Computed values

Si2N2O [Cmc21], vacancy of N, charge 0, spin 1/2, about C1 symmetry, nucleus: N with 3 Si at 1.71 to 1.73 Å, 1.72 Å from the atom with the most spin | HSE06 (remark: a lower, rearranged state exists; the state is in doubt) | ¹⁴N A-tensor eigenvalue of smallest magnitude 16.2 MHz | ¹⁴N principal hyperfine coupling constant (middle by magnitude) 16.6 MHz | ¹⁴N hyperfine A-tensor eigenvalue with the largest absolute value 21.9 MHz | part of the ¹⁴N hyperfine constant a_iso due to core-electron spin polarization -1.21 MHz
β-Si3N4 [P6_3/m], C at the Si position complexed with a vacant N site (CSi–VN), charge -2, spin 1/2, on the N site with 3 Si at a mean 1.74 Å, about C1 symmetry, nucleus: N with 2 Si at 1.62 Å, 2.71 Å from the atom with the most spin | HSE06 | ¹⁴N A-tensor eigenvalue of smallest magnitude 7.68 MHz | ¹⁴N principal hyperfine coupling constant (middle by magnitude) 7.72 MHz | ¹⁴N hyperfine A-tensor eigenvalue with the largest absolute value 10.6 MHz | part of the ¹⁴N hyperfine constant a_iso due to core-electron spin polarization -0.58 MHz
wurtzite GaN, O at the N position complexed with a vacant Ga site (ON–VGa), charge +1, spin 3/2, about Cs symmetry, nucleus: N with 3 Ga at 1.93 to 1.94 Å, with the most spin, mean of 3 alike | HSE06 (remark: a state with opposed spins is lower; the ground state is unsure) | ¹⁴N A-tensor eigenvalue of smallest magnitude -1.82 MHz | ¹⁴N principal hyperfine coupling constant (middle by magnitude) -1.88 MHz | ¹⁴N hyperfine A-tensor eigenvalue with the largest absolute value 37.4 MHz | part of the ¹⁴N hyperfine constant a_iso due to core-electron spin polarization -13.3 MHz
α-quartz SiO2, N at the O position complexed with an interstitial H atom (N_O–H_i), charge +1, spin 1/2, about C1 symmetry, nucleus: N with 1 H at 1.03 Å and 2 Si at 1.80 to 1.81 Å, part of the defect and with the most spin | HSE06 | ¹⁴N A-tensor eigenvalue of smallest magnitude -9.62 MHz | ¹⁴N principal hyperfine coupling constant (middle by magnitude) -9.68 MHz | ¹⁴N hyperfine A-tensor eigenvalue with the largest absolute value 117 MHz | part of the ¹⁴N hyperfine constant a_iso due to core-electron spin polarization -42.1 MHz
w-AlN, vacant Al site complexed with an interstitial H atom (Va_Al–H_i), charge +1, spin 3/2, about Cs symmetry, nucleus: N with 4 Al at 1.89 Å, 2.88 Å from the atom with the most spin, mean of 2 alike | HSE06 (remark: a state with opposed spins is lower; the ground state is unsure) | ¹⁴N A-tensor eigenvalue of smallest magnitude 0.36 MHz | ¹⁴N principal hyperfine coupling constant (middle by magnitude) 0.39 MHz | ¹⁴N hyperfine A-tensor eigenvalue with the largest absolute value 2.99 MHz | part of the ¹⁴N hyperfine constant a_iso due to core-electron spin polarization -0.80 MHz
β-Ga2O3 [C2/m], N on O's site next to a vacancy of O, charge +2, spin 1/2, on the O site with 4 Ga at a mean 2.01 Å and the O site with 3 Ga at a mean 1.87 Å, about C1 symmetry, nucleus: N with 3 Ga at 1.89 to 1.93 Å, part of the defect and with the most spin | HSE06 | ¹⁴N A-tensor eigenvalue of smallest magnitude -3.76 MHz | ¹⁴N principal hyperfine coupling constant (middle by magnitude) -4.13 MHz | ¹⁴N hyperfine A-tensor eigenvalue with the largest absolute value 120 MHz | part of the ¹⁴N hyperfine constant a_iso due to core-electron spin polarization -42.0 MHz
4H-SiC, As at the Si position complexed with N at the C position (AsSi–NC), 4H polytype, charge +1, spin 1/2, on the hexagonal site of C and the quasi-cubic site of Si, about Cs symmetry, nucleus: N with 3 Si at 1.80 to 1.81 Å, part of the defect, 2.39 Å from the atom with the most spin | HSE06 | ¹⁴N A-tensor eigenvalue of smallest magnitude 60.6 MHz | ¹⁴N principal hyperfine coupling constant (middle by magnitude) 60.7 MHz | ¹⁴N hyperfine A-tensor eigenvalue with the largest absolute value 97.4 MHz | part of the ¹⁴N hyperfine constant a_iso due to core-electron spin polarization -11.5 MHz
m-HfO2, N at the O position complexed with an interstitial H atom (N_O–H_i), charge -1, spin 1/2, on the O site with 3 Hf at a mean 2.08 Å, about C1 symmetry, nucleus: N with 1 H at 1.03 Å and 3 Hf at 2.10 to 2.17 Å, part of the defect, 2.15 Å from the atom with the most spin | HSE06 (remark: this charge is never the stable one) | ¹⁴N A-tensor eigenvalue of smallest magnitude -0.02 MHz | ¹⁴N principal hyperfine coupling constant (middle by magnitude) -0.17 MHz | ¹⁴N hyperfine A-tensor eigenvalue with the largest absolute value -0.49 MHz | part of the ¹⁴N hyperfine constant a_iso due to core-electron spin polarization 0.27 MHz